Within r2SCAN+rVV10, Cs3Na2SnP3 (Cmce, #64) is found to have an elastic stiffness constant C44 of 10.4 GPa, an elastic stiffness constant C55 of 8.3 GPa and an elastic stiffness constant C66 of 18.0 GPa.
Within r²SCAN, Sc2Pt2Zn (Immm, #71) is found to have a Fermi-level DOS projected onto Sc 3d orbitals (per eV per Sc atom) of 1.03, a Fermi-level DOS projected onto Pt 5d orbitals (per eV per Pt atom) of 0.13 and a Fermi-level DOS projected onto Zn 3d orbitals (per eV per Zn atom) of 0.011.
Ba3LaRuIrO9 (P6_3mc, #186) was studied in r2SCAN shifted to the HSE06 gap, where its computed absorption threshold measured from the band-gap energy equals 0.10 eV, its direct absorption onset at α = 10 μm⁻¹ equals 1.60 eV, its linear absorption coefficient (direct transitions, 589 nm) equals 4.9 per μm and its ideal solar cell efficiency for a 0.5 μm thick absorber with direct absorption only equals 28.8 %.
Within r2SCAN+rVV10, C4H6ClLiO6 (P-1) is found to have a shear modulus of 6.7 GPa, a Young's modulus of 17.7 GPa, a Poisson ratio of 0.31, a density of 1.81 g/cm³, a K of 15.4 GPa and a Ranganathan–Ostoja-Starzewski anisotropy index of 2.8.
Within r2SCAN+U, Mg3Mn4O7 (Immm, #71) is found to have a Mn 3d orbital occupancy per atom of 5.2, a mean energy of the filled manganese 3d states measured from the valence band edge of -2.57 eV, an O 2p orbital occupancy per atom of 5.4 and a mean energy of the filled oxygen 2p states measured from the valence band edge of -3.92 eV.
FeCoAlSi (Pmmm) was studied in r²SCAN, where its formation enthalpy equals -0.40 eV atom⁻¹.
YN (P63/mmc) was studied in r²SCAN, where its m_e* in the ab plane equals 0.59 m₀ and its electron m* (∥ c) equals 0.22 m₀.
Hf12TiN7 (R-3, #148) was studied in r²SCAN, where its D(E_F) equals 0.56 per eV per atom.